Simulation summary

Compound	Space group	Case	Theory	off-centre shift of sulfur relative to the lattice site [Å]
diamond cubic Si	Fd-3m	S on Si's site, charge +1, 1 unpaired electron	r2SCAN	0.01